First-principles data

crystal  symmetry  method  B_0 [GPa]
SrHgAl  Imm2  DFT (r2SCAN)  47